When a Fe dopant on a Hf site in Hf3ZrO8 [P1, #1] (Wyck. 1a, frac. coords. 0.53 0.5 0.94) is calculated with r2SCAN with HSE06 band edges, the unpaired-spin count for q = +1 is 3, the unpaired-spin count for q = 0 is 4, the unpaired-spin count for q = -1 is 5, the unpaired-spin count for q = -2 is 4, the unpaired-spin count for q = -3 is 3 and the unpaired-spin count for q = -4 is 2. We ran r2SCAN with HSE06 band edges on a native B interstitial in c-boron arsenide (remark: further charges may be stable) and found that its unpaired-spin count for q = +1 is 0.00, its unpaired-spin count for q = 0 is 1 and its unpaired-spin count for q = -1 is 0.00. When a native N interstitial in gallium nitride (GaN) is calculated with r2SCAN with HSE06 band edges, the unpaired-spin count for q = +2 is 1, the unpaired-spin count for q = +1 is 2, the unpaired-spin count for q = 0 is 1 and the unpaired-spin count for q = -1 is 0.00. When a vacancy on the Te sublattice in AgInGeTe4 [I-4, #82] is calculated with r2SCAN+rVV10 with HSE06 band edges, the unpaired-spin count for q = +2 is 0.00, the unpaired-spin count for q = 0 is 0.00, the unpaired-spin count for q = -1 is 1 and the unpaired-spin count for q = -2 is 0.00. When N on the B site in w-boron nitride [P63mc, #186] is calculated with r2SCAN with HSE06 band edges, the unpaired-spin count for q = +2 is 0.00, the unpaired-spin count for q = +1 is 1, the unpaired-spin count for q = 0 is 0.00, the unpaired-spin count for q = -1 is 1 and the unpaired-spin count for q = -2 is 0.00. When Ca on the Hf site in Ca2Hf7O16 [R-3, #148] (Wyckoff position 18f (0.0, 0.37, 0.89)) is calculated with r2SCAN with HSE06 band edges (remark: further charges may be stable), the unpaired-spin count for q = -1 is 1 and the unpaired-spin count for q = -2 is 0.00. We ran r2SCAN with HSE06 band edges on a La dopant on a Ca site in CaAl2SiO6 [Cc, #9] and found that its unpaired-spin count for q = +1 is 0.00, its unpaired-spin count for q = 0 is 1 and its unpaired-spin count for q = -1 is 0.00. We ran r2SCAN with HSE06 band edges on a vacancy on the Sc sublattice in ScGeSbO6 [P42nm, #102] and found that its unpaired-spin count for q = -2 is 1 and its unpaired-spin count for q = -3 is 0.00. When N on the S site in strontium thiocyanate (Sr(SCN)2) [C2/c, #15] is calculated with r2SCAN with HSE06 band edges, the unpaired-spin count for q = +1 is 0.00, the unpaired-spin count for q = 0 is 1 and the unpaired-spin count for q = -1 is 0.00. When Ti on Nb's site in CsNbB2O6 [Pmn21] is calculated with r2SCAN with HSE06 band edges, the unpaired-spin count for q = +2 is 1, the unpaired-spin count for q = +1 is 0.00, the unpaired-spin count for q = 0 is 1 and the unpaired-spin count for q = -1 is 0.00. We ran r2SCAN+rVV10 with HSE06 band edges on an O dopant on a S site in rock salt strontium sulfide and found that its unpaired-spin count for q = +1 is 1 and its unpaired-spin count for q = 0 is 0.00. We ran r2SCAN with HSE06 band edges on an interstitial Cu atom in calcium fluoride (CaF2) [Fm-3m, #225] and found that its unpaired-spin count for q = +3 is 2, its unpaired-spin count for q = +2 is 1, its unpaired-spin count for q = +1 is 0.00, its unpaired-spin count for q = 0 is 1 and its unpaired-spin count for q = -1 is 0.00. When Y vacancy in T-YTaO4 [I41/a] is calculated with r2SCAN with HSE06 band edges (remark: further charges may be stable), the unpaired-spin count for q = +3 is 0.00, the unpaired-spin count for q = +2 is 1, the unpaired-spin count for q = +1 is 2, the unpaired-spin count for q = 0 is 1, the unpaired-spin count for q = -2 is 1 and the unpaired-spin count for q = -3 is 0.00. We ran r2SCAN with HSE06 band edges on a vacancy on the P sublattice in Au3SnP7 [P21/m, #11] (on the 2e position, fractional coordinates 0.26, 0.25, 0.71) (remark: further charges may be stable) and found that its unpaired-spin count for q = 0 is 1, its unpaired-spin count for q = -1 is 0.00, its unpaired-spin count for q = -2 is 1 and its unpaired-spin count for q = -3 is 0.00. We ran r2SCAN with HSE06 band edges on a vacancy on the Ga sublattice in MgScGaO4 [Imma, #74] and found that its unpaired-spin count for q = -2 is 1 and its unpaired-spin count for q = -3 is 0.00. When interstitial La in Ba4La3F17 [P1] is calculated with r2SCAN with HSE06 band edges, the unpaired-spin count for q = +3 is 0.00, the unpaired-spin count for q = +2 is 1 and the unpaired-spin count for q = +1 is 2.